Calculated properties

formula, system, functional, remark, ¹⁷O quadrupolar coupling constant C_Q [MHz]
amorphous-phase InGaZnO₄, "O atom (bonded to 1 In, 1 Ga and 1 Zn; 3.98 Å from the defect) at interstitial H (charge +1; as a hydroxyl; nearest metals Ga at 2.5 Å, Zn at 2.5 Å, Zn at 2.5 Å, Zn at 2.6 Å and Ga at 3.0 Å)", LAK on r2SCAN geometries, such values missed their lab check; a learned potential made the glass, 3.60